[PBE0-D3(BJ) on r2SCAN+rVV10 geometries] a-SiOₓ (x = 1.5, Si44O66 model), reaction Si-Si + H2 → Si-H + H-Si of one molecule with one Si-Si bond, reaction at the bond whose TS lies lowest of those examined (remark: barely checked against measurements; the glass is a bond-switching model; probably about 0.2 eV too low, to judge by coupled cluster on molecules): barrier to reaction from the molecule's energetically most favourable state beside the bond = 1.49 eV